Compound  Symmetry  Case  Functional  Remark  out-of-plane strain ε⊥ for the (0001) orientation [%]
AgNaClBr  R3m  biaxial ε∥ = -1.5%, (0001) plane  DFT (PBEsol)  -  1.963
cesium antimony iodide  P-3m1  biaxial ε∥ = +0.8%, (0001) plane  DFT (PBE)  -  -0.572
CoV2RuO6  R3  -1% biaxial strain in the (0001) plane  r2SCAN meta-GGA  doubtful  1.203
Cd4S3Se  R3m  +2% biaxial strain in the (0001) plane  DFT (PBE)  -  -1.618
calcite-type GaBO3  R-3c  +2.4% biaxial strain in the (0001) plane  r2SCAN meta-GGA  -  -1.785
MgCdS2  R-3m  +0.75% biaxial strain in the (0001) plane  DFT (PBE)  -  -0.539
Al3NP2  P3m1  biaxial ε∥ = -3%, (0001) plane  DFT (PBE)  -  1.492
Zn2SSe  P3m1  -1% biaxial strain in the (0001) plane  DFT (PBE)  -  0.597
MoSSe  P-6m2  -2% biaxial strain in the (0001) plane  PBE+D3(BJ)  -  0.752
InAlPAs  R3m  -2% biaxial strain in the (0001) plane  DFT (PBEsol)  -  1.197
GeBi2Sb2Te7  P-3m1  biaxial ε∥ = +1.5%, (0001) plane  rev-vdW-DF2  -  -1.615
ordered Ge0.1Si0.9  R3m  biaxial ε∥ = -2.25%, (0001) plane  DFT (PBE)  -  0.950